formula & space group & system & functional & surface energy γ [J/m2] \\
\hline
VCoGe & Pnma & (010) surface, 5.5 Å film & DFT (PBEsol) & 2.64 \\
Cd3Hg2SeTe4(11-20) & R3m & 6.8 Å slab & r2SCAN meta-GGA & 0.24 \\